Simulation summary

SOGGA run on Cd3Hg6Se4Te8Zn3 (C2) (remark: doubtful: it includes the strain energy of another functional's geometry) finished: energy of mixing from Hg3Zn3Se2Te4 and Hg3Cd3Se2Te4 in the Pmm2 structure = -1.916 meV/atom
SOGGA run on CdHg6Se4Te8Zn5 (Fmm2) (remark: doubtful: it includes the strain energy of another functional's geometry) finished: energy of mixing from Hg3Zn3Se2Te4 and Hg3Cd3Se2Te4 in the Pmm2 structure = 2.286 meV/atom